## hydroxylated monoclinic HfO2(-111), with 2.3 terminal OH and 2.3 bridging OH per nm², after 3.1 exchanges per nm² of OH for Cl, one impact of a neutral 25 eV Ar atom, incident along the normal, on a line that passes 0.33 Å from Hf 1.4 Å below the top and 1.66 Å from O 0.9 Å below the top, slab at 0 K, depths below the host's highest atom, negative above it
r²SCAN molecular dynamics results
remark: one trajectory, not a mean
potential energy change ΔV at 38 fs along the trajectory: 5.10 eV
potential energy change ΔV at 47 fs along the trajectory: 4.26 eV
potential energy change ΔV at 56 fs along the trajectory: 6.42 eV
potential energy change ΔV at 65 fs along the trajectory: 8.15 eV
potential energy change ΔV at 83 fs along the trajectory: 8.12 eV
potential energy change ΔV at 92 fs along the trajectory: 8.87 eV

## α-cristobalite SiO2(101) surface with 2.4 OSi(CH3)3 and 2.4 OH groups per nm², P atom (in a molecule with no bond to the surface; bonded to 3 O and C) of intact adsorbed BuPO3H2, coverage = 0.61/nm2
PBEsol ΔSCF on r²SCAN+rVV10 geometries results
remark: not checked against measurements; one of several forms of this termination
core-level P 2p3/2 binding-energy shift (relative to P bonded to 3 O and C in gaseous BuPO3H2): -1.07 eV